Within PET-MAD-S 1.6 (machine-learned potential), ordered GeSe<sub>0.25</sub>Te<sub>0.75</sub> (#12) is found to have a formation energy of 0.0 eV/atom.
Within DFT (PBEsol), ordered NiGe<sub>0.125</sub>Si<sub>0.875</sub> (#6) is found to have a formation energy of -0.6 eV/atom.
Within r2SCAN+rVV10, O<sub>8</sub>Si<sub>3</sub>Zr (#12) (remark: doubtful: it includes the strain energy of another functional's geometry) is found to have a formation energy of -3.0 eV/atom.
C<sub>2</sub>Mo<sub>3</sub>N<sub>2</sub>Nb (#25) was studied in DFT-LDA (remark: doubtful: it includes the strain energy of another functional's geometry), where its formation energy equals -0.7 eV/atom.
Ge<sub>4</sub>PbSe<sub>2</sub>Te<sub>3</sub> (#107) was studied in PET-OMat-S (machine-learned potential), where its formation energy equals -0.2 eV/atom.
N<sub>8</sub>Si<sub>3</sub>Zr<sub>3</sub> (#146) was studied in MACE-MPA-0+D3(BJ) (machine-learned potential), where its formation energy equals -1.2 eV/atom.
Within PBE+U, GdCoGaAl3 (Pmma) is found to have a formation energy of -0.5 eV/atom.
BeMg<sub>2</sub>S<sub>2</sub>Se (#156) was studied in DFT (PBE), where its formation energy equals -1.1 eV/atom.
Within rev-vdW-DF2, WReS2Te2 (Pmn21) is found to have a formation energy of -0.3 eV/atom.
Within DFT (PBEsol), HfNb2VO8 (Cmmm) is found to have a formation energy of -2.8 eV/atom.
Bi<sub>2</sub>LaO<sub>6</sub>Ru (#146) was studied in MACE-MPA-0 (machine-learned potential), where its formation energy equals -1.7 eV/atom.
C<sub>2</sub>CoLu<sub>2</sub>Ru (#47) was studied in DFT (PBEsol) (remark: doubtful), where its formation energy equals -0.3 eV/atom.
W3MoGeSi7 (I4mm) was studied in DFT (PBE), where its formation energy equals -0.3 eV/atom.
Cd2HgSeTe2 (P3m1) was studied in PET-OMat-S+D3(BJ) (machine-learned potential), where its formation energy equals -0.3 eV/atom.
AgS<sub>3</sub> (#229) was studied in DFT (PBEsol), where its formation energy equals 0.1 eV/atom.
Within DFT (PBE), Si<sub>6</sub>Ta<sub>2</sub>Ti (#21) is found to have a formation energy of -0.5 eV/atom.